DFT results

formula  space group  case  method  remark  result
Nb5WMn4  P4/mmm  (101) surface, 9.0 Å film  DFT-HSE06  -  calculated band gap 0.00 eV
PdPt₁₁Te₆  P1  near configuration  DFT-r2SCAN  -  shortest distance between the two Pd atoms 2.718 Å
In₂TeMoO₈  Cmmm  (010) face, thickness t = 6.9 Å  mBEEF  -  ionization energy 5.98 eV
In₃Se₂S  P3m1  substitutional As on the Se site (AsSe) (site 1 of 4), 1/12 substitution  r2SCAN+D4  doubtful  net spin moment of the cell 0.333 μB; largest spin moment on one atom 0.081 μB
La2NiPtO6  P21/c  (010) surface, 11.3 Å film  r2SCAN+rVV10  -  ionization energy 5.53 eV
NaCl-type thorium(IV) carbide  -  substitutional O on the C site (OC), 1/16 substitution  DFT-PBEsol  -  density of states within about 0.4 eV of the Fermi level 0.521 states/eV per atom
MoSiGe  P3₂12  -  DFT-PBEsol  -  onset of strong absorption (10 per μm) 1.023 eV; reflectance at 589 nm 50.95 %; refractive index at 193 nm 2.101; extinction coefficient at 193 nm 3.565
TaV₂Si₆  C222  (001) face, thickness t = 12.8 Å  DFT-PBEsol  -  density of states within about 0.2 eV of the Fermi level 0.609 states/eV per atom
Cu₂ZnO₄  I4₁/amd  substitutional Cd on the Zn site (CdZn), 1/4 substitution  r2SCAN+D3(BJ)  not the ground state  net spin moment of the cell 16 μB; largest spin moment on one atom 1.032 μB
Y₅Ir₄Ni  P4/mmm  (110) face, thickness t = 7.1 Å  r2SCAN+rVV10  -  density of states within about 0.2 eV of the Fermi level 0.549 states/eV per atom
IrPt2Ni9  P4/mmm  Au substituting for Ir, 1 in 4  GAM  doubtful  net spin moment of the cell 33.14 μB
RuCrP₂  Pmc2₁  -  DFT-r2SCAN  -  density of states within about 0.2 eV of the Fermi level 0.691 states/eV per atom